First-principles data

compound	symmetry	case	theory	remark	result
cubic HfN	Fm3̄m, no. 225	Pt(Hf) defect, rich limits from the elemental reference phases or the onset of spontaneous vacancy formation, neglecting secondary compound phases	DFT-r2SCAN	not checked against measurements	solution energy of Pt under Hf-rich conditions, relative to bulk Pt 4.20 eV; solution energy of Pt under N-rich conditions, relative to bulk Pt 3.31 eV
P in place of one N atom 2.1 Å below the TiN(100) surface	-	-	rev-vdW-DF2	-	Δz of P from the topmost clean-surface atoms (positive outward) -2.02 angstrom; off-center displacement of P 0.12 angstrom; closest phosphorus–titanium contact distance 2.22 angstrom; Bader net atomic charge Q(P) -1.28 e; maximal displacement magnitude among host atoms 0.37 angstrom
B-covered Ru(101̄1) surface (atomic B adlayer)	-	periodic surface cell of 0.93 square nanometres	rev-vdW-DF2	-	E_f per adsorbate at 22.7 nm⁻² (average, referenced to BH₃(g) and H₂(g)) -1.42 eV; E_f per adsorbate at 23.8 nm⁻² (average, referenced to BH₃(g) and H₂(g)) -1.42 eV
reaction [CH3][N]1[Si]2[N]([CH3])[C]12[CH3]* → cyclo[C(CH3)(NCH3)N(CH3)Si]* on Ir(111)	-	-	rev-vdW-DF2	this method missed its lab check; only an estimate, as no saddle converged; further bonds break past the saddle	Ea from the adsorbed reactant 1.21 eV
amorphous SiO₂ with 4.1 OH/nm²	-	band of the symmetric Si-Cl stretch of Cl bonded to Si (mixed with the torsion of OH bonded to Si; skeletal bend at Si bonded to two Cl and two O; one mode per cell) at the reacting site after the step O-H* + O-SiCl3* → (O)2SiCl2* + HCl (earlier: SiCl4 binds at O-H and loses Cl as HCl), slab model with a cell area of 1.5 nm²	r²SCAN+rVV10	not checked against measurements; one small patch, and a learned potential made the glass; the product may have lower forms; less sure, as it couples to atoms that were held	out-of-plane IR intensity per cell 36 km/mol
clean molybdenum (110) surface	-	reaction [C4H4N]* + Mo(CO)6 → [C4H4N]Mo(CO)5* + CO at a full inhibitor layer of pyrrole (bound by pyrrole → C4H4N* + ½ H2; 4.6 per nm²), 1.54 nm² periodic slab model	r²SCAN+rVV10	-	dTS(Mo–N), reacting atoms 3.32 angstrom; dTS(Mo–C), reacting atoms 3.05 angstrom
Pca2₁ HfO₂ with 6.25% Ti on the cation sites	-	in-plane lattice fixed to the polar phase's (001) plane at -3% biaxial strain, most stable orientation of this phase, one Hf₃₀Ti₂O₆₄ special quasirandom structure	DFT (LDA)	not checked against measurements	energy relative to the polar orthorhombic Pca2_1 film -65.4 meV per formula unit
gaseous HfCl3(acac)⁺	-	doublet, cation of: (acetylacetonato)trichlorohafnium	ωB97X-D3(BJ)	-	largest Cl–Hf–O bond angle 161 degrees; bond angle ∠(O–Hf–O) 73 degrees
N_ad on the Si-terminated surface of (210)-oriented HfSi (cell edges b < c < a)	-	-	rev-vdW-DF2	this method missed its lab check	formation energy with NH₃(g) and H₂(g) as reference states -0.50 eV
Si(100)-(2×1), with one H on each dimer atom	-	etch step (*Si)2(*SiH)SiH + HF(g) + H2O(g) → (*Si)(*SiH)SiHF + *SiH + H2O(g) (HF breaking the Si-Si back bond, with H2O as the proton's relay), 1.18 nm² cell	r²SCAN+rVV10	-	bond length of the newly formed Si–F bond in the product state 1.61 angstrom; bond length of the newly formed Si–H bond in the product state 1.48 angstrom
amorphous Al2O3 with 7.2 OH per nm²	-	reaction MoCl5 → MoCl4* + Cl* at a full inhibitor layer of pyrrole (bound by pyrrole + OH* → C4H4N* + H2O; 2.7 per nm²), 1.11 nm² cell, gas at 10 Pa	transition-state theory on r²SCAN+rVV10	not checked against measurements; one patch of a glass that a learned potential made; the product can fall back, so it assumes a further step that takes 1 s; the slab has a lower form; with estimated vibrations	log10 of the site-normalized net reaction rate in s⁻¹ at 250 °C, with competing channels neglected -8.5; log10 of the site-normalized net reaction rate in s⁻¹ at 400 °C, with competing channels neglected -9.7; log10 of the site-normalized net reaction rate in s⁻¹ at 550 °C, with competing channels neglected -10.4
wz-GaN with Sc on 41.7% of all cation sites, added plane by plane to adjacent (0001) layers	-	stress-free conditions, Ga₂₈Sc₂₀N₄₈ computational cell, concerted polarization reversal of the whole cell via the layered hexagonal geometry	HSE06 on r²SCAN+rVV10 geometries	-	theoretical VBM–CBM gap (at the transition state) 2.95 eV
Al-for-Ti substitution in a monoclinic HfO₂(010) stack with TiN(001) electrodes on both sides and 7.5 extra O per nm²	-	electrode surface layer at interface 1, local coordination 5×N + 1×O, areal concentration 9.4×10¹³ cm⁻²	DFT-r2SCAN	one site in one model	distance from the Al atom to its nearest bonded neighbour, O 1.83 angstrom; charge state of the Al atom by Bader charge partitioning 2.54 e
zincblende InAs	F4̄3m, no. 216	Ge(In) defect, [defect] = 1×10²⁰ cm⁻³, q = +1, ignoring scattering from mobile carriers	HSE06 (partly with r²SCAN force constants) + T-matrix and Boltzmann transport	the same calculation in r2SCAN missed its lab check on dopants that give free carriers	LTC at 300 K with the defect modelled solely by its mass difference ΔM 25.0 W/m-K
4H-SiC	P6₃mc, no. 186	As(Si)-Nᵢ pair, 4H polytype, charge +1, spin 1/2, on the quasi-cubic site of Si, about C1 symmetry, nucleus: C with 4 Si at 1.86 to 1.89 Å, 2.81 Å from the atom with the most spin	PBEsol on HSE06 geometries	-	A_iso(¹³C) 16.3 MHz; ¹³C anisotropic hyperfine parameter b (A∥ = a + 2b) 3.48 MHz; spin-up minus spin-down electron count in the atom's Voronoi cell 0.032 electrons
gas-phase dissociative electron attachment e⁻ + AlMe2(OMe) → AlMe2⁻ + OCH3	-	-	r²SCAN-D4//ωB97X-D3(BJ)	not checked against measurements	minimum energy thermochemically required for the reaction at 0 K 4.00 eV